DFT results

- CuC₃N₃H₄Cl (P-1): r2SCAN+rVV10 net moment 0.00 μB/atom
- Ir₂La₃ (R-3): GGA-PBEsol net moment 0.00 μB/atom
- O₃Pb₂ (P2₁/c): r2SCAN+rVV10 net moment 0.00 μB/atom
- Sc4Bi3Te (Cmmm): r²SCAN net moment 0.00 μB/atom
- Ag₂CdGeS₄ (Pc): r2SCAN+rVV10 net moment 0.00 μB/atom
- RhSi₂Y₂ (C2/m): r²SCAN net moment 0.12 μB/atom
- C₃Ca₂MgO₉ (P31c): r2SCAN+rVV10 net moment 0.00 μB/atom
- Sc5Ni4Si6 (Immm): GGA-PBEsol net moment 0.00 μB/atom